Crystal; Symmetry; System; Method; Remark; Result
D022 VNi3; -; strained +1.12% in shear between [100] and [001]; MEAM (force field); without LO-TO splitting; maximum zone-center phonon frequency (no LO-TO splitting) 426 cm^-1
Ni6Zn2N; Fm-3m, #225; -; DFT (LDA); -; near-Fermi-level density of states (DOS, window half-width ≈ 0.2 eV) 0.664 states/eV per atom